First-principles data

With GGA-PBE, we obtain for Hg incorporated on the Sb sublattice in ScGeSbTe4 (R3m, no. 160) (sublattice concentration 1/4) (remark: doubtful: it includes the strain energy of another functional's geometry) a substitution energy of -0.22 eV.
With GGA-PBEsol, we obtain for the (100) ordered PdGe0.5Si0.5 surface (Pmn2_1, no. 31) (5.2 Å thick film) an electronic DOS in a window of about ±0.2 eV centered on the Fermi energy of 0.379 states/eV per atom.